Sn-doped SiGe (F-43m, 6.25% of Si sites substituted, 1.5×10²¹ cm⁻³), ordered alloy, periodically repeated neutral dopants, lattice constants fixed at the undoped r2SCAN values, no SOC by TASK on r²SCAN geometries (remark: the same calculation in HSE06 missed its lab check) => computed doping-induced change in the separation of the host-like conduction and valence band edges -0.061 eV
amorphous In-Ga-Zn-O (In:Ga:Zn = 4:2:3), O atom (neighbours Ga at 1.89 Å (which has 5 O), In at 2.08 Å (6 O), In at 2.12 Å (6 O); 2.73 Å from the defect) at interstitial H (charge -1; as H on metal; nearest metals In at 1.7 Å, In at 2.4 Å, In at 3.1 Å, Zn at 3.3 Å and Zn at 3.6 Å) by LAK ΔSCF on r²SCAN geometries (remark: not checked against measurements; a learned potential made the glass; usually not the lowest form at this charge; without the cell's charged background, about 0.2 eV higher per unit of positive charge) => O 1s core-level binding energy shift relative to the O average in the defect-free film -0.31 eV
amorphous gallium-zinc oxide (1:5 Ga:Zn), O atom (bonded to 3 Zn; to 4 Zn without the defect; 3.19 Å from the defect) at an O vacancy (charge +2; the missing O was bonded to 4 Zn; nearest metals Zn at 2.4 Å, Zn at 2.5 Å, Zn at 2.5 Å, Zn at 2.7 Å and Zn at 3.6 Å) by LAK on r²SCAN geometries (remark: such values missed their lab check; a learned potential made the glass) => C_Q (e²qQ/h) of ¹⁷O 3.32 MHz
4H-SiC, V<sub>C</sub>-F<sub>C</sub> associate, 4H polytype, charge -1, on the C site with 4 Si at 1.89 Å, atom: Si with 2 C at 2.19 to 2.20 Å, 3 Si at 2.31 to 2.44 Å and 1 F at 2.58 Å, 1.0 Å from the defect by DFT (r2SCAN) => ground-state Bader charge of Si 1.22 e, defect-induced change in the Bader charge on silicon -1.51 e
Zn adatom on W(110), prior to any reaction with the substrate by r²SCAN+rVV10 (remark: this method missed its lab check) => single-atom adsorption strength relative to the gas-phase atom (higher = more strongly bound) 1.96 eV
amorphous In-Ga-Zn-O (In:Ga:Zn = 3:1:2), O atom (bonded to 3 In and 1 Ga; 3.34 Å from the defect) at an O vacancy holding two H (charge +2; as one H on metal and a hydroxyl; the missing O was bonded to 2 In, 1 Ga and 1 Zn; nearest metals In at 2.0 Å, In at 2.2 Å, Ga at 2.2 Å, Zn at 2.9 Å and Ga at 3.4 Å) by DFT (r2SCAN) (remark: not checked against measurements; a learned potential made the glass; without the cell's charged background, about 0.2 eV higher per unit of positive charge; with the core hole its sign may differ) => initial-state O 1s binding energy relative to the average for oxygen in the defect-free film 0.43 eV, O 1s binding energy shift without final-state effects, relative to the same atom in the absence of the defect -0.03 eV
the reaction CH3OH* → CH3* + OH* on Ir(111) precovered with 1.9 (EtCp) per nm², 1.61 nm² cell by RPBE//rev-vdW-DF2 => reverse activation energy relative to the separately adsorbed products 2.49 eV, E<sub>a</sub>,app (from the gas-phase reactant) 2.51 eV
diamond cubic Si in No. 227, Mn<sub>Si</sub>, spin magnetic moments of 4 and 5 μB in charge states -1 and -2, respectively by HISS (remark: this method missed its lab check) => (2-/-) defect level above the top of the valence band 1.15 eV, (2-/-) defect level below the bottom of the conduction band 0.27 eV